Calculated properties

Sc2TaNbO8 (space group #71)
functional: PBEsol
remark: doubtful: the cell and its end members may not have kept one structure
energy relative to the composition-weighted average of ScTaO4 and ScNbO4 in their Cmmm forms: 0.153 meV/atom